Computed values

## monoclinic AgGaSe2O8 (C2/m)
DFT-HSE06 results
mean atomic volume: 14 Å³/atom

## tetragonal Pt-Pd compound Pt5Pd (P4/mmm)
DFT-PBEsol results
mean atomic volume: 15 Å³/atom

## cubic Mg-Hf-Pd compound MgHfPd2 (Fm-3m)
SOGGA results
mean atomic volume: 17 Å³/atom

## rhombohedral ordered Si2.5Ge1.5C (R3m), at 2 gigapascals
r2SCAN+SOC results
mean atomic volume: 16 Å³/atom